the reaction PH3* → PH2* + H* on Al/Rh-terminated RhAl(110) / rev-vdW-DF2 (remark: the saddle is mainly another motion than the bond's breaking) / P-H distance in the transition state (breaking bond) 1.46 Å / magnitude of the transition state's imaginary frequency (rigid slab) 98 cm-1 / net Bader charge on the adsorbate in the transition state 0.10 e / zero-point correction to the forward barrier -0.04 eV
surface reaction PH* → H* + P* on the Si-terminated MnP-type RhSi(011) surface (axes b < a < c) / rev-vdW-DF2 / P-H distance in the transition state (breaking bond) 1.97 Å / magnitude of the transition state's imaginary frequency (rigid slab) 629 cm-1 / net Bader charge on the adsorbate in the transition state -0.47 e / zero-point correction to the forward barrier -0.08 eV
PH₃* dissociation to PH₂* + H* on the NiSi(111) surface exposing both Ni and Si / rev-vdW-DF2 / P-H distance in the transition state (breaking bond) 1.70 Å / magnitude of the transition state's imaginary frequency (rigid slab) 679 cm-1 / net Bader charge on the adsorbate in the transition state -0.18 e / zero-point correction to the forward barrier -0.13 eV